Simulation summary

crystal & space group & case & experiment & functional & result \\
\hline
NiAs-type iron(II) sulfide & - & - & density = 4.84 g/cm³ (NiAs type), cohesive energy = 4.14 eV per atom (NiAs type) & r2SCAN meta-GGA & D_calc 4.87 g cm⁻³; energy relative to competing phases 117 meV/atom; cohesive energy E_c 4.24 eV atom⁻¹; total density of states (TDOS) at E_F 0.68 per eV per atom \\
SnMgLa & Pnma & - & - & r2SCAN meta-GGA & D_calc 5.49 g cm⁻³; cohesive energy E_c 3.66 eV atom⁻¹ \\
MnBr3 (manganese tribromide) & P-31m & - & - & r²SCAN+rVV10 & D_calc 4.53 g cm⁻³; cohesive energy E_c 2.89 eV atom⁻¹; total density of states (TDOS) at E_F 0.96 per eV per atom \\
Mn2As2O7 (manganese pyroarsenate) & C2 & - & - & GGA-PBE & D_calc 4.32 g cm⁻³; energy relative to competing phases 160 meV/atom; cohesive energy E_c 4.54 eV atom⁻¹ \\
VSe & P4/nmm & - & - & r²SCAN+rVV10 & D_calc 5.10 g cm⁻³; cohesive energy E_c 4.50 eV atom⁻¹; total density of states (TDOS) at E_F 0.048 per eV per atom \\
MoV2O8 & C2 & no spin & - & r2SCAN meta-GGA & D_calc 3.93 g cm⁻³; cohesive energy E_c 5.69 eV atom⁻¹ \\
Mg5Cu4S7 & P-3m1 & - & - & r2SCAN meta-GGA & D_calc 3.83 g cm⁻³; energy relative to competing phases 46 meV/atom; cohesive energy E_c 3.88 eV atom⁻¹ \\
AuLi3Na2Sb2 & P63/mmc & - & - & r2SCAN meta-GGA & D_calc 4.58 g cm⁻³; energy relative to competing phases 84 meV/atom; cohesive energy E_c 2.49 eV atom⁻¹ \\